Calculated properties

Formula; System; Theory; Remark; Energy of the initial state relative to the neutral dangling bond alone, H2 in the gas and an electron at the conduction edge of 4H-SiC [eV]; Energy of the final state relative to the neutral dangling bond alone, H2 in the gas and an electron at the conduction edge of 4H-SiC [eV]
near-interface Si dangling-bond defect backed by one N and two C at nitrided SiO2 on 4H-SiC(11-20); 0.6 Å into the 4H-SiC from interface 1, total charge -1, reaction: Si-H + H in a bond of the channel → bare Si + H2; HISS; "one path at one site in one model; the same calculation in HSE06 missed its lab check"; 1.05; -0.26